{"formula": "TbPdIn", "sg": "P-62m, No. 189", "case": "(11-20) facet, terminated by Tb over 3 Pd", "xc": "r2SCAN", "workfunction [eV]": 3.71}
{"formula": "Cu4SnP10", "sg": "R3m, No. 160", "case": "(01-12) facet, terminated by half a plane of CuP2 over Sn", "xc": "r2SCAN", "workfunction [eV]": 4.91}
{"formula": "Ba5Al5Si", "sg": "P-6m2, No. 187", "case": "(0001) facet, terminated by Ba over BaAl", "xc": "r2SCAN", "workfunction [eV]": 2.17}
{"formula": "Hf3SiN", "sg": "Cmcm, No. 63", "case": "(001) facet, terminated by Hf over N", "xc": "r2SCAN", "workfunction [eV]": 3.52}
{"formula": "Fe8Al", "sg": "I4/mmm", "case": "(110) surface, ending in 3 Fe over 3 Fe", "xc": "r2SCAN", "workfunction [eV]": 4.83}
{"formula": "BaN2", "sg": "C2/c, No. 15", "case": "(001) facet, terminated by N over N", "xc": "r2SCAN", "workfunction [eV]": 3.65}
{"formula": "CaMg4Ag", "sg": "Pmma, No. 51", "case": "(100) facet, terminated by half a plane of Mg over Mg and CaMgAg", "xc": "r2SCAN", "workfunction [eV]": 3.33}
{"formula": "SrSc3(BO3)4", "sg": "R32, No. 155", "case": "(11-20) facet, terminated by O over 2 O and Sc", "xc": "r2SCAN", "workfunction [eV]": 6.11}
{"formula": "MoPt2", "sg": "Immm", "case": "(011) surface, ending in Pt over Mo", "xc": "r2SCAN", "workfunction [eV]": 5.35}
{"formula": "Co2VSn", "sg": "Fm-3m", "case": "(111) surface, ending in half a plane of V over Co", "xc": "r2SCAN", "workfunction [eV]": 3.34}
{"formula": "CaMg2Au", "sg": "Cmcm, No. 63", "case": "(100) facet, terminated by CaMg2Au over CaMg2Au", "xc": "r2SCAN", "workfunction [eV]": 3.33}
{"formula": "Cu3O2(AsF6)", "sg": "C2/m, No. 12", "case": "(110) facet, terminated by half a plane of F over 2 F", "xc": "r2SCAN+rVV10", "workfunction [eV]": 6.24}